## MoCo3Ga2 in P4/mmm
r2SCAN results
theoretical electronic band gap: 0.00 eV